First-principles data

formula, space group, method, result
LN-type ZnSnO₃, -, r2SCAN, number of electrons in occupied 2p states per O atom 5.1; occupied O 2p band center relative to the valence band maximum -2.46 eV
Sc₃Re₂Si₄, C2/c, r2SCAN, number of electrons in occupied 3d states per Sc atom 2.0; barycentre of the filled part of the Sc 3d band referenced to the Fermi energy -2.21 eV; number of electrons in occupied 5d states per Re atom 6.2; barycentre of the filled part of the Re 5d band referenced to the Fermi energy -2.81 eV; number of electrons in occupied 3p states per Si atom 3.0; barycentre of the filled part of the Si 3p band referenced to the Fermi energy -3.71 eV
Na2NbPN4, I-4, r2SCAN, number of electrons in occupied 4d states per Nb atom 3.1; occupied Nb 4d band center relative to the valence band maximum -3.43 eV; number of electrons in occupied 3p states per P atom 1.1; occupied P 3p band center relative to the valence band maximum -5.03 eV; number of electrons in occupied 2p states per N atom 4.3; occupied N 2p band center relative to the valence band maximum -2.53 eV
Ba₅Ge₂Br₂, Cmce, r2SCAN+rVV10, number of electrons in occupied 5p states per Ba atom 5.9; occupied Ba 5p band center relative to the valence band maximum -14.23 eV; number of electrons in occupied 4s states per Ge atom 1.7; occupied Ge 4s band center relative to the valence band maximum -7.05 eV; number of electrons in occupied 4p states per Ge atom 4.4; occupied Ge 4p band center relative to the valence band maximum -0.88 eV
CeIrSb, Pnma, r2SCAN, number of electrons in occupied 5s states per Sb atom 1.5; barycentre of the filled part of the Sb 5s band referenced to the Fermi energy -10.12 eV; number of electrons in occupied 5p states per Sb atom 3.3; barycentre of the filled part of the Sb 5p band referenced to the Fermi energy -3.63 eV
Ti4ZnC2Sb, P-6m2, r2SCAN, number of electrons in occupied 3d states per Ti atom 2.9; barycentre of the filled part of the Ti 3d band referenced to the Fermi energy -2.40 eV; number of electrons in occupied 3d states per Zn atom 10; barycentre of the filled part of the Zn 3d band referenced to the Fermi energy -6.79 eV; number of electrons in occupied 2p states per C atom 3.4; barycentre of the filled part of the C 2p band referenced to the Fermi energy -3.59 eV
AgTi₂Te₄, P1̄, r2SCAN+rVV10, number of electrons in occupied 5p states per Te atom 4.5; barycentre of the filled part of the Te 5p band referenced to the Fermi energy -3.02 eV
Sc3Pd12Ga, P4/mmm, r2SCAN, number of electrons in occupied 4p states per Ga atom 1.9; barycentre of the filled part of the Ga 4p band referenced to the Fermi energy -3.89 eV
Y2Co, C2/m, r2SCAN, number of electrons in occupied 4d states per Y atom 2.1; barycentre of the filled part of the Y 4d band referenced to the Fermi energy -1.42 eV; number of electrons in occupied 3d states per Co atom 7.9; barycentre of the filled part of the Co 3d band referenced to the Fermi energy -1.77 eV
Ba₃Bi₂FeO₉, P3̄m1, r2SCAN+U, number of electrons in occupied 5p states per Ba atom 5.9; barycentre of the filled part of the Ba 5p band referenced to the Fermi energy -12.01 eV; number of electrons in occupied 6s states per Bi atom 1.2; barycentre of the filled part of the Bi 6s band referenced to the Fermi energy -9.47 eV; number of electrons in occupied 6p states per Bi atom 1.1; barycentre of the filled part of the Bi 6p band referenced to the Fermi energy -5.25 eV
C₁₂H₁₃CsO₉, P1̄, r2SCAN+rVV10, number of electrons in occupied 5p states per Cs atom 6.0; occupied Cs 5p band center relative to the valence band maximum -6.34 eV; number of electrons in occupied 1s states per H atom 0.6; occupied H 1s band center relative to the valence band maximum -5.88 eV; number of electrons in occupied 2p states per C atom 2.5; occupied C 2p band center relative to the valence band maximum -4.94 eV
LaMnNiC₂, I4̄m2, r2SCAN, number of electrons in occupied 5d states per La atom 2.0; number of electrons in occupied 4f states per La atom 0.3; barycentre of the filled part of the La 4f band referenced to the Fermi energy -1.95 eV; number of electrons in occupied 3d states per Mn atom 5.8; barycentre of the filled part of the Mn 3d band referenced to the Fermi energy -2.42 eV; number of electrons in occupied 3d states per Ni atom 8.6